Computed values

r2SCAN+rVV10//rev-vdW-DF2 predicts that HCOOH* on Ir(100) (remark: the same calculation in rev-vdW-DF2 missed its lab check on binding energies) has a harmonic ΔG_ads at 200 °C, 10 Pa of 0.14 eV, a harmonic ΔG_ads at 300 °C, 10 Pa of 0.39 eV and a harmonic ΔG_ads at 400 °C, 10 Pa of 0.63 eV.